low quartz (silica), Zr–Zr complex (Zr_Si–Zr_Si), overall spin moment 0 μB when the defect charge is 0, 1 μB when it is -1, metastable arrangement when it is -1 | DFT (r2SCAN) (remark: the same atoms are lower as another defect; the pair isn't bound at some charges; one vibration describes it poorly; from an extrapolated curve; such values missed their lab check) | mean number of phonons emitted (Huang–Rhys factor) on relaxing in charge state -1 from the charge 0 geometry 40
4H-silicon carbide (P6₃mc, #186), H–O complex (Hᵢ–O_C), at the k site of the C sublattice, magnetization 1 μB (charge state 0) and 0 μB (charge state -1), metastable geometry in charge state 0 | DD-r²SCAN (remark: one vibration describes it poorly; such values missed their lab check) | mean number of phonons emitted (Huang–Rhys factor) on relaxing in charge state 0 from the charge -1 geometry 31 | effective vibrational energy ħΩ of the charge 0 state along the 0/-1 configuration coordinate 50 meV | effective vibrational energy ħΩ of the charge -1 state along the 0/-1 configuration coordinate 52 meV | free-to-bound emission linewidth at 0 K (hole capture in charge state -1) 0.43 eV
diamond cubic silicon, Na–C complex (Naᵢ–C_Si), μ_tot(q = +1) = 0 μB, μ_tot(q = 0) = 1 μB | HISS (remark: one charge is never the lowest (negative U); the pair isn't bound at some charges; one vibration describes it poorly; such values missed their lab check) | mean number of phonons emitted (Huang–Rhys factor) on relaxing in charge state +1 from the charge 0 geometry 28 | effective vibrational energy ħΩ of the charge +1 state along the +1/0 configuration coordinate 41 meV | effective vibrational energy ħΩ of the charge 0 state along the +1/0 configuration coordinate 18 meV
alpha-aluminum oxide (R-3c, #167), As atom occupying an O lattice site (As_O), μ_tot(q = +1) = 0 μB, μ_tot(q = 0) = 1 μB | HISS (remark: a lower electronic state was found; one vibration describes it poorly; such values missed their lab check) | mean number of phonons emitted (Huang–Rhys factor) on relaxing in charge state +1 from the charge 0 geometry 48 | effective vibrational energy ħΩ of the charge +1 state along the +1/0 configuration coordinate 32 meV | mean number of phonons emitted (Huang–Rhys factor) on relaxing in charge state 0 from the charge +1 geometry 91 | effective vibrational energy ħΩ of the charge 0 state along the +1/0 configuration coordinate 27 meV | free-to-bound emission linewidth at 0 K (electron capture in charge state +1) 0.68 eV | free-to-bound emission linewidth at 0 K (hole capture in charge state 0) 0.50 eV
monoclinic IGZO (InGaZnO₄) (P2/m, #10), vacancy–Zn complex (Va_Ga–Zn_Ga), ordered-cation model, N↑ − N↓ equivalent to 1 μB at q = -1 and 0 μB at q = -2 | hybrid DFT (HSE06) (remark: one charge is never the lowest (negative U); the spin is unsure; the pair isn't bound at some charges; one vibration describes it poorly; such values missed their lab check) | mean number of phonons emitted (Huang–Rhys factor) on relaxing in charge state -1 from the charge -2 geometry 72 | effective vibrational energy ħΩ of the charge -1 state along the -1/-2 configuration coordinate 18 meV | mean number of phonons emitted (Huang–Rhys factor) on relaxing in charge state -2 from the charge -1 geometry 75 | effective vibrational energy ħΩ of the charge -2 state along the -1/-2 configuration coordinate 19 meV | free-to-bound emission linewidth at 0 K (hole capture in charge state -2) 0.40 eV
wurtzite zinc oxide (P6₃mc, #186), vacancy–N complex (Va_Zn–N_O), μ_tot(q = +2) = 1 μB, μ_tot(q = +1) = 2 μB | DFT (r2SCAN) (remark: one charge is never the lowest (negative U); the same atoms are lower as another defect; it has rearranged away from the named sites; one vibration describes it poorly; from an extrapolated curve; such values missed their lab check) | mean number of phonons emitted (Huang–Rhys factor) on relaxing in charge state +2 from the charge +1 geometry 25 | mean number of phonons emitted (Huang–Rhys factor) on relaxing in charge state +1 from the charge +2 geometry 100
HZO (HfZrO₄) (Pc, #7), N interstitial defect (Nᵢ), μ_tot(q = +1) = 0 μB, μ_tot(q = 0) = 1 μB | HISS (remark: a lower electronic state was found; one vibration describes it poorly; such values missed their lab check) | mean number of phonons emitted (Huang–Rhys factor) on relaxing in charge state +1 from the charge 0 geometry 27 | effective vibrational energy ħΩ of the charge +1 state along the +1/0 configuration coordinate 72 meV | mean number of phonons emitted (Huang–Rhys factor) on relaxing in charge state 0 from the charge +1 geometry 100 | effective vibrational energy ħΩ of the charge 0 state along the +1/0 configuration coordinate 36 meV
wurtzite aluminum nitride, H–O complex (Hᵢ–O_N), overall spin moment 0 μB when the defect charge is +2, 1 μB when it is +1, metastable arrangement when it is +2 | DFT (r2SCAN) (remark: one charge is never the lowest (negative U); the pair isn't bound at some charges; one vibration describes it poorly; such values missed their lab check) | mean number of phonons emitted (Huang–Rhys factor) on relaxing in charge state +2 from the charge +1 geometry 19 | effective vibrational energy ħΩ of the charge +2 state along the +2/+1 configuration coordinate 182 meV | effective vibrational energy ħΩ of the charge +1 state along the +2/+1 configuration coordinate 68 meV
cubic zinc telluride (ZnTe) (F-43m, #216), Cl atom occupying a Te lattice site (Cl_Te), μ_tot(q = 0) = 1 μB, μ_tot(q = -1) = 0 μB | HISS (remark: one charge is never the lowest (negative U); one vibration describes it poorly; from an extrapolated curve; such values missed their lab check) | mean number of phonons emitted (Huang–Rhys factor) on relaxing in charge state -1 from the charge 0 geometry 79
monoclinic hafnia (P2₁/c, #14), H–Nb complex (Hᵢ–Nb_Hf), overall spin moment 1 μB when the defect charge is +1, 0 μB when it is 0, metastable arrangement when it is +1 | HISS (remark: a lower electronic state was found; one vibration describes it poorly; such values missed their lab check) | mean number of phonons emitted (Huang–Rhys factor) on relaxing in charge state +1 from the charge 0 geometry 34 | effective vibrational energy ħΩ of the charge +1 state along the +1/0 configuration coordinate 98 meV | mean number of phonons emitted (Huang–Rhys factor) on relaxing in charge state 0 from the charge +1 geometry 27 | effective vibrational energy ħΩ of the charge 0 state along the +1/0 configuration coordinate 84 meV